At the r²SCAN molecular dynamics level, one impact of a neutral 25 eV Ar atom on Ge(100)-(2×1) surface with all dimers doubly occupied by Cl (one per dimer atom) (incident along the normal, on a line that passes 0.71 Å from Ge 2.6 Å below the top and 1.29 Å from Ge 4.0 Å below the top, slab at 0 K, depths below the host's highest atom, negative above it) (remark: one trajectory, not a mean) shows a distance from the impinging particle to its closest neighbor after 1.2 fs of simulation time of 3.69 Å, a distance from the impinging particle to its closest neighbor after 7.1 fs of simulation time of 3.22 Å, a distance from the impinging particle to its closest neighbor after 13 fs of simulation time of 2.83 Å, a distance from the impinging particle to its closest neighbor after 19 fs of simulation time of 2.55 Å, a distance from the impinging particle to its closest neighbor after 25.2 fs of simulation time of 2.46 Å and a distance from the impinging particle to its closest neighbor after 31.4 fs of simulation time of 2.57 Å.

According to r²SCAN molecular dynamics, one impact of a neutral 25 eV Br atom on bare Si(100)-p(2×2) surface with asymmetric dimers (incident along the normal, aimed at a point 0.1 Å from the highest Si atom, on a line that passes 0.10 Å from Si at the top and 1.82 Å from Si 1.4 Å below the top, slab at 0 K, depths below the host's highest atom, negative above it) (remark: one trajectory, not a mean) has a distance from the impinging particle to its closest neighbor after 1.1 fs of simulation time of 3.97 Å, a distance from the impinging particle to its closest neighbor after 9.1 fs of simulation time of 3.34 Å, a distance from the impinging particle to its closest neighbor after 17 fs of simulation time of 2.70 Å, a distance from the impinging particle to its closest neighbor after 24.7 fs of simulation time of 2.05 Å, a distance from the impinging particle to its closest neighbor after 33 fs of simulation time of 1.60 Å and a distance from the impinging particle to its closest neighbor after 48 fs of simulation time of 2.54 Å.

According to r²SCAN molecular dynamics, one impact of a neutral 25 eV Ar atom on single-layer WS2 nanosheet (incident along the normal, on a line that passes 0.49 Å from S at the top and 1.42 Å from W 1.6 Å below the top, slab at 0 K, depths below the host's highest atom, negative above it) (remark: one trajectory, not a mean) has a distance from the impinging particle to its closest neighbor after 1.2 fs of simulation time of 3.70 Å, a distance from the impinging particle to its closest neighbor after 7.1 fs of simulation time of 3.06 Å, a distance from the impinging particle to its closest neighbor after 13.1 fs of simulation time of 2.43 Å, a distance from the impinging particle to its closest neighbor after 19.4 fs of simulation time of 1.87 Å, a distance from the impinging particle to its closest neighbor after 25.6 fs of simulation time of 1.63 Å and a distance from the impinging particle to its closest neighbor after 29.6 fs of simulation time of 1.74 Å.

At the r²SCAN molecular dynamics level, one impact of a neutral 50 eV Ar atom on β-Si3N4(0001), bare and reconstructed (incident at 30° from the normal, on a line that passes 0.99 Å from N 1.7 Å below the top and 1.98 Å from Si 1.9 Å below the top, slab at 0 K, depths below the host's highest atom, negative above it) (remark: one trajectory, not a mean) shows a distance from the impinging particle to its closest neighbor after 29.4 fs of simulation time of 1.54 Å, a distance from the impinging particle to its closest neighbor after 30.5 fs of simulation time of 1.54 Å, a distance from the impinging particle to its closest neighbor after 63.5 fs of simulation time of 2.22 Å, a distance from the impinging particle to its closest neighbor after 130.8 fs of simulation time of 2.71 Å, a distance from the impinging particle to its closest neighbor after 176.8 fs of simulation time of 2.87 Å and a distance from the impinging particle to its closest neighbor after 215.7 fs of simulation time of 3.86 Å.

At the r²SCAN molecular dynamics level, one impact of a neutral 25 eV Cl atom on bare (100)-oriented TiN surface (incident along the normal, aimed at a point 0.1 Å from the highest Ti atom, on a line that passes 0.10 Å from Ti 0.2 Å below the top and 0.10 Å from N 2.2 Å below the top, slab at 0 K, depths below the host's highest atom, negative above it) (remark: one trajectory, not a mean) shows a distance from the impinging particle to its closest neighbor after 44.7 fs of simulation time of 3.13 Å.

At the r²SCAN molecular dynamics level, one impact of a neutral 5 eV O atom on rearranged form of amorphous SiO2 with F (incident along the normal, aimed at a point 0.1 Å from the highest Si atom, on a line that passes 0.89 Å from F 0.8 Å above the top and 0.10 Å from Si 0.4 Å below the top, slab at 0 K, depths below the host's highest atom, negative above it) (remark: one trajectory, not a mean; a learned potential made the glass) shows a distance from the impinging particle to its closest neighbor after 66.5 fs of simulation time of 1.81 Å, a distance from the impinging particle to its closest neighbor after 92.8 fs of simulation time of 1.39 Å, a distance from the impinging particle to its closest neighbor after 118.5 fs of simulation time of 1.47 Å, a distance from the impinging particle to its closest neighbor after 156.3 fs of simulation time of 1.47 Å and a distance from the impinging particle to its closest neighbor after 198.7 fs of simulation time of 1.61 Å.

According to r²SCAN molecular dynamics, one impact of a neutral 25 eV He atom on bare W(100) (incident along the normal, on a line that passes 0.55 Å from W at the top and 1.49 Å from W 1.5 Å below the top, slab at 0 K, depths below the host's highest atom, negative above it) (remark: one trajectory, not a mean) has a distance from the impinging particle to its closest neighbor after 0.4 fs of simulation time of 3.52 Å, a distance from the impinging particle to its closest neighbor after 2.2 fs of simulation time of 2.88 Å, a distance from the impinging particle to its closest neighbor after 4.1 fs of simulation time of 2.24 Å, a distance from the impinging particle to its closest neighbor after 6 fs of simulation time of 1.62 Å, a distance from the impinging particle to its closest neighbor after 8.5 fs of simulation time of 1.04 Å and a distance from the impinging particle to its closest neighbor after 11.1 fs of simulation time of 1.55 Å.

According to r²SCAN molecular dynamics, one impact of a neutral 50 eV Ar atom on rearranged form of amorphous Al2O3 with F (incident along the normal, aimed at a point 0.1 Å from the highest Al atom, on a line that passes 0.84 Å from F 1.3 Å above the top and 0.10 Å from Al at the top, slab at 0 K, depths below the host's highest atom, negative above it) (remark: one trajectory, not a mean; a learned potential made the glass) has a distance from the impinging particle to its closest neighbor after 0.8 fs of simulation time of 3.23 Å, a distance from the impinging particle to its closest neighbor after 5 fs of simulation time of 2.61 Å, a distance from the impinging particle to its closest neighbor after 9.2 fs of simulation time of 2.02 Å, a distance from the impinging particle to its closest neighbor after 13.4 fs of simulation time of 1.56 Å, a distance from the impinging particle to its closest neighbor after 19 fs of simulation time of 1.62 Å and a distance from the impinging particle to its closest neighbor after 25.6 fs of simulation time of 1.54 Å.